Simulation summary

| formula | space group | case | functional | remark | result |
|---|---|---|---|---|---|
| H₂* + Br* → HBr* + H* on an Si-terminated tetragonal-phase WSi₂(112) slab | - | - | harmonic transition-state theory on r2SCAN+rVV10//rev-vdW-DF2 | the same calculation in rev-vdW-DF2 missed its lab check on barriers | log10 of the forward rate constant in s⁻¹ (200 °C, per site at unit coverages) -0.8; log10 of the forward rate constant in s⁻¹ (300 °C, per site at unit coverages) 0.9; log10 of the forward rate constant in s⁻¹ (400 °C, per site at unit coverages) 2.0; log10 of the backward rate constant in s⁻¹ (300 °C, per site at unit coverages) 10.4 |
| BN | F-43m | interstitial Cr, with the pure elements as reservoirs | r2SCAN with HSE06 band edges | a lower state may be missing; not checked against measurements | formation energy with Fermi level in mid gap 13.33 eV; most stable charge with Fermi level in mid gap 1 e |